First-principles data

PBEsol predicts that κ-AlCCo3 has a formation energy of -0.29 eV/atom. TASK predicts that rhombohedral InS2Sc in R-3m has a mean electron effective mass of 0.84 m_e. WC gives orthorhombic AlGa4N2P2Sb in Imm2 (remark: doubtful: it includes the strain energy of another functional's geometry) a formation energy of -0.25 eV/atom. AM05 gives rock-salt gallium(II) telluride in Fm-3m a density of states within about 0.4 eV of the Fermi level of 0.367 states/eV per atom. PBEsol predicts that tetragonal Cu2Hf5Rh4Zr in I4/mmm has a volume of 16.8 Å³/atom. DD-RSH-CAM predicts that cubic CoSnTa in F-43m (with the lattice vectors of VCoSn) has a net magnetic moment of 0.00 μB/atom. HSE06 predicts that tetragonal AuBaCa2La in P4/mmm has a calculated band gap of 0.00 eV. PET-OMAD-S (machine-learned potential) predicts that orthorhombic Al5As2P2Sb in Imm2 has a formation energy of -0.40 eV/atom. PBEsol predicts that ScAlN2 in P2/m (remark: without LO-TO splitting) has a highest zone-center phonon frequency of 750 cm-1. SevenNet-0 (machine-learned potential) predicts that cubic BiMnRu2 in Fm-3m has a bulk modulus of 185 GPa. HSE06 gives tetragonal Au3Nb in P4/mmm a formation energy of -0.09 eV/atom. r²SCAN predicts that CaOsPtSi2 in I-4m2 has a density of 9.454 g/cm³, a mean distance to the nearest neighbour of 2.559 Å, a lattice constant a of 4.103 Å, a lattice constant c of 10.05 Å and a mean distance from the Os site to its 4 nearest neighbours of 2.408 Å.